Simulation summary

the tetragonal SrTiIr (100) surface (space group P4/nmm) (d_slab = 8.6 Å) was studied in LDA, where its workfunction equals 2.31 eV.
Within PBEsol, the tetragonal VWFe₂ (110) surface (space group P4/mmm) (d_slab = 3.9 Å) (remark: doubtful) is found to have a near-Fermi-level density of states (DOS, window half-width ≈ 0.2 eV) of 1.095 states/eV per atom, an electron spin polarization in an energy window around EF of -19.67 % and a maximum spin magnetic moment on a single atom of 1.007 μB.